Computed values

With GGA-PBEsol, we obtain for tetragonal lithium scandate (LiScO2) (space group #122) a stiffness matrix element C13 of 67.81 GPa, a stiffness matrix element C33 of 133.3 GPa, a stiffness matrix element C44 of 43.90 GPa and a νH of 0.359.

With GGA-PBEsol, we obtain for rhombohedral BeZn3S3Se (space group #160) a stiffness matrix element C13 of 45.35 GPa, a stiffness matrix element C33 of 147.8 GPa, a stiffness matrix element C44 of 33.76 GPa, a νH of 0.291, a vL (polycrystal) of 5.528 km/s and a vt (polycrystal) of 2.999 km/s.

Calculations on CsTiO6Br (space group P312) with GGA-PBEsol yield a stiffness matrix element C13 of 18.12 GPa, a stiffness matrix element C33 of 60.02 GPa, a stiffness matrix element C44 of 12.91 GPa, a νH of 0.325, a vL (polycrystal) of 4.588 km/s and a vt (polycrystal) of 2.335 km/s.

Calculations on trigonal MgHg2Zn3S6 (space group #156) with GGA-PBEsol yield a stiffness matrix element C13 of 46.35 GPa, a stiffness matrix element C33 of 123.5 GPa, a stiffness matrix element C44 of 18.73 GPa, a νH of 0.349, a vL (polycrystal) of 4.302 km/s and a vt (polycrystal) of 2.074 km/s.

With GGA-PBEsol, we obtain for trigonal InCdBiCl6 (space group #149) a stiffness matrix element C13 of 13.09 GPa, a stiffness matrix element C33 of 15.53 GPa, a stiffness matrix element C44 of 6.81 GPa, a νH of 0.354, a vL (polycrystal) of 2.517 km/s and a vt (polycrystal) of 1.198 km/s.

Calculations on tetragonal ScAu2Zn (space group #123) with GGA-PBEsol yield a stiffness matrix element C13 of 121.4 GPa, a stiffness matrix element C33 of 148.8 GPa, a stiffness matrix element C44 of 49.93 GPa, an isotropically averaged Drude plasma energy of 6.046 eV, an in-plane Drude plasma frequency of 6.144 eV and a Drude plasma energy ħω_p along the c axis of 5.846 eV.

Calculations on tetragonal ZrPt2Cu (space group #139) with GGA-PBEsol yield a stiffness matrix element C13 of 174.0 GPa, a stiffness matrix element C33 of 320.8 GPa, a stiffness matrix element C44 of 97.89 GPa, a νH of 0.331, a vL (polycrystal) of 4.691 km/s and a vt (polycrystal) of 2.358 km/s.

Calculations on trigonal HgGeS (space group #156) with GGA-PBEsol yield a stiffness matrix element C13 of 22.91 GPa, a stiffness matrix element C33 of 21.69 GPa, a stiffness matrix element C44 of 9.00 GPa, a νH of 0.374, a vL (polycrystal) of 2.037 km/s and a vt (polycrystal) of 0.914 km/s.

Calculations on tetragonal Nb2RuNi (space group #123) with HSE yield a stiffness matrix element C13 of 211.5 GPa, a stiffness matrix element C33 of 326.0 GPa, a stiffness matrix element C44 of 90.90 GPa, a νH of 0.388, a vL (polycrystal) of 5.586 km/s and a vt (polycrystal) of 2.393 km/s.

Calculations on ZrHfS3Se (space group P3m1) with rVV10 yield a stiffness matrix element C13 of 11.16 GPa, a stiffness matrix element C33 of 42.98 GPa, a stiffness matrix element C44 of 10.11 GPa and a νH of 0.239.

With HSEsol, we obtain for Y2SiTe (space group P4/mmm) a stiffness matrix element C13 of 18.78 GPa, a stiffness matrix element C33 of 190.0 GPa, a stiffness matrix element C44 of 28.56 GPa, a νH of 0.267, a vL (polycrystal) of 4.898 km/s and a vt (polycrystal) of 2.763 km/s.

Calculations on Ba2SrAg (space group P4/mmm) with GGA-PBEsol yield a stiffness matrix element C13 of 10.06 GPa, a stiffness matrix element C33 of 25.21 GPa, a stiffness matrix element C44 of 9.85 GPa, an isotropically averaged Drude plasma energy of 2.665 eV, an in-plane Drude plasma frequency of 2.901 eV and a Drude plasma energy ħω_p along the c axis of 2.116 eV.

With HSE, we obtain for tetragonal Ca2AuPd (space group #123) a stiffness matrix element C13 of 36.05 GPa, a stiffness matrix element C33 of 87.37 GPa, a stiffness matrix element C44 of 25.43 GPa, a νH of 0.293, a vL (polycrystal) of 3.529 km/s and a vt (polycrystal) of 1.909 km/s.

Calculations on tetragonal Hf2WAu (space group #123) with GGA-PBEsol yield a stiffness matrix element C13 of 136.3 GPa, a stiffness matrix element C33 of 206.4 GPa, a stiffness matrix element C44 of 73.30 GPa, a νH of 0.346, a vL (polycrystal) of 3.863 km/s and a vt (polycrystal) of 1.873 km/s.

With GGA-PBEsol, we obtain for Cs2Li2SSe (space group P4mm) a stiffness matrix element C13 of 15.14 GPa, a stiffness matrix element C33 of 28.16 GPa, a stiffness matrix element C44 of 12.73 GPa, a νH of 0.234, a vL (polycrystal) of 3.162 km/s and a vt (polycrystal) of 1.864 km/s.

With GGA-PBEsol, we obtain for tetragonal MgTl2SiTe4 (space group #121) a stiffness matrix element C13 of 17.64 GPa, a stiffness matrix element C33 of 59.32 GPa, a stiffness matrix element C44 of 13.40 GPa, a νH of 0.295, a vL (polycrystal) of 2.551 km/s and a vt (polycrystal) of 1.376 km/s.

With GGA-PBEsol, we obtain for hexagonal TaAuCu (space group #187) a stiffness matrix element C13 of 119.7 GPa, a stiffness matrix element C33 of 390.3 GPa, a stiffness matrix element C44 of 54.14 GPa, an isotropically averaged Drude plasma energy of 4.898 eV, an in-plane Drude plasma frequency of 3.066 eV and a Drude plasma energy ħω_p along the c axis of 7.292 eV.

With GGA-PBEsol, we obtain for tetragonal Sr2MgBN3 (space group #123) a stiffness matrix element C13 of 63.41 GPa, a stiffness matrix element C33 of 89.37 GPa, a stiffness matrix element C44 of 10.86 GPa, a νH of 0.360, a vL (polycrystal) of 5.399 km/s and a vt (polycrystal) of 2.526 km/s.

With LDA, we obtain for rhombohedral CaTlSeBr (space group #160) a stiffness matrix element C13 of 19.74 GPa, a stiffness matrix element C33 of 40.25 GPa, a stiffness matrix element C44 of 13.14 GPa and a νH of 0.298.

Calculations on tetragonal Y2SiSe (space group #123) with GGA-PBEsol yield a stiffness matrix element C13 of 20.42 GPa, a stiffness matrix element C33 of 204.3 GPa, a stiffness matrix element C44 of 34.54 GPa, a νH of 0.255, a vL (polycrystal) of 5.291 km/s and a vt (polycrystal) of 3.035 km/s.

With GGA-PBEsol, we obtain for rhombohedral ordered In0.875Al0.125P (space group #160) a stiffness matrix element C13 of 39.17 GPa, a stiffness matrix element C33 of 129.5 GPa, a stiffness matrix element C44 of 29.34 GPa, a νH of 0.291, an estimated Vickers hardness (empirical correlation) of 5.055 GPa and a vL (polycrystal) of 5.009 km/s.

Calculations on rhombohedral Ti3Te4 (space group #166) with rVV10 yield a stiffness matrix element C13 of 25.13 GPa, a stiffness matrix element C33 of 56.90 GPa, a stiffness matrix element C44 of 6.81 GPa, a maximum atom-resolved spin moment of 1.249 μB and a νH of 0.328.

With GGA-PBEsol, we obtain for tetragonal CaFeRuGe2 (space group #119) a stiffness matrix element C13 of 88.34 GPa, a stiffness matrix element C33 of 155.4 GPa, a stiffness matrix element C44 of 57.17 GPa, a maximum atom-resolved spin moment of 1.817 μB, a νH of 0.307 and a vL (polycrystal) of 5.138 km/s.

With LDA, we obtain for rhombohedral SrSnSe2 (space group #166) a stiffness matrix element C13 of 43.32 GPa, a stiffness matrix element C33 of 82.89 GPa, a stiffness matrix element C44 of 46.05 GPa, a νH of 0.271, a vL (polycrystal) of 4.132 km/s and a vt (polycrystal) of 2.316 km/s.